DFT results

| Compound | Symmetry | Method | E_f [eV/atom] |
|---|---|---|---|
| CaHfN2 | R-3m, No. 166 | PET-MAD-S 1.6 (machine-learned potential) | -1.9 |